Calculated properties

Crystal, System, Theory, Remark, Mean Z*_aa(Ti) [e], Mean Born effective charge Z*_bb of Ti [e], Average c-axis Born charge of titanium [e], Mean Z*_aa(O) [e], Mean Born effective charge Z*_bb of O [e], Average c-axis Born charge of oxygen [e]
rutile-structured TiO2, "(101) film at -0.5% biaxial strain, space group P21/c, the ideal rutile cell's axes", PBEsol on r2SCAN+rVV10 geometries, not checked against measurements, 6.34, 6.32, 7.63, -3.17, -3.16, -3.81